We ran HSE06 on Mg<sub>2</sub>HgTe<sub>3</sub> (Imm2) and found that its theoretical energy band gap is 2.04 eV.
When Nd<sub>2</sub>Cu<sub>2</sub>Cd (Cmmm) is calculated with r²SCAN, the V/N is 22.9 Å3/atom.
When MgMn5O8 (I-4m2) is calculated with Boltzmann equation in r2SCAN+U (remark: without scattering by spins), the κ<sub>L</sub>,max/κ<sub>L</sub>,min (r2SCAN+U, 300 K) is 1.8, the lattice thermal conductivity along the least conductive direction at 300 K (r2SCAN+U) is 9.00 W/(m·K) and the average lattice thermal conductivity at 300 K from the Boltzmann transport equation with r2SCAN+U is 13.78 W/(m·K).
When the (012) Pd<sub>4</sub>InGe surface (Pnma) is calculated with r²SCAN, the surface energy γ is 1.27 J m-2.
We ran G₀W₀@r2SCAN, before the exciton on CuAu-I ordered InGaAs<sub>2</sub> and found that its theoretical QP gap E<sub>g</sub> (G₀W₀, no e–h interaction) is 0.65 eV.
When NaAl<sub>5</sub>Ti<sub>2</sub>O<sub>12</sub> (Pbam) is calculated with HSE06, the theoretical smallest direct band-gap energy E<sub>g</sub>,dir is 4.61 eV, the ρ is 3.66 g/cm^3 and the ΔE vs. competing phases is -6 meV per atom. As measured, NaAl5Ti2O12 (Pbam) has a density of 3.6 g/cm³ (single crystal, X-ray density, Weissenberg X-ray diffraction).
When BaPd<sub>2</sub>As<sub>2</sub> (I4/mmm) is calculated with r2SCAN+rVV10, the compression modulus is 89 GPa.
We ran HSE06 on Zn<sub>2</sub>TeSe (I-42d) and found that its theoretical smallest direct band-gap energy E<sub>g</sub>,dir is 2.13 eV, its ρ is 5.40 g/cm^3 and its ΔE vs. competing phases is 15 meV per atom. Experimentally, ZnSe0.5Te0.5 (alloy, F-43m) has a band gap of 2.12 eV.